Calculated properties

crystal; space group; case; measured; method; computed band gap [eV]
zinc-blende ZnS; -; -; band gap = 3.7 eV (zincblende, 300 K); GW (G0W0@PBE); 3.4
SnCuNi2; P3m1; -; -; LDA; 0.0
rhombohedral TiBaO3; R3m; biaxial ε∥ = +2.4%, (0001) plane; unstrained TiBaO3 (P4mm): band gap = 3.3 eV; GW (G0W0@LDA); 4.4
WNb; Cmmm; -; -; TPSS; 0.0